Calculated properties

Compound	Symmetry	Case	Functional	Result
Hf₂Ti₂NiPd	Pmn2₁, No. 31	-	r²SCAN	cell volume per atom 17.4 Å3/atom
(010) Cd₅S₂SeTe₂ surface	Cm, No. 8	6.5 Å thick film	MACE-MPA-0 (machine-learned potential)	E_surf 0.24 J/m²